Ga2SnO4 [Ama2] was studied in r²SCAN (remark: signs depend on the cell's orientation), where its linear electro-optic coefficient r51 equals 7.63 pm/V, its linear electro-optic coefficient r42 equals 2.62 pm/V, its linear electro-optic coefficient r33 equals 2.30 pm/V, its linear electro-optic coefficient r13 equals 2.16 pm/V and its linear electro-optic coefficient r23 equals 1.72 pm/V.
Conduction-band electrons in Ba₃F₁₂Sc₂ [P4/mbm] was studied in HSE06 with spin–orbit coupling (remark: The electrons are so heavy that they may hop rather than move in bands, which the calculation assumes), where its Seebeck coefficient (1e+18 cm⁻³ doping, 900 K) equals -824 μV K⁻¹, its Seebeck coefficient (1e+19 cm⁻³ doping, 900 K) equals -626 μV K⁻¹, its Seebeck coefficient (1e+20 cm⁻³ doping, 900 K) equals -428 μV K⁻¹ and its Seebeck coefficient (1e+21 cm⁻³ doping, 900 K) equals -232 μV K⁻¹.
Within r²SCAN, AgBi₄F₁₃ [I-4] is found to have an average phonon frequency of the Ag atoms of 75 cm⁻¹, an average phonon frequency of the Bi atoms of 104 cm⁻¹ and an average phonon frequency of the F atoms of 255 cm⁻¹.
FeNb₂PdSn₂ [I-42d] was studied in HSE06 with spin–orbit coupling, where its undoped electrical conductivity over relaxation time at 600 K equals 0.0042 ×10¹⁸ per Ω m s and its undoped electrical conductivity over relaxation time at 900 K equals 0.10 ×10¹⁸ per Ω m s.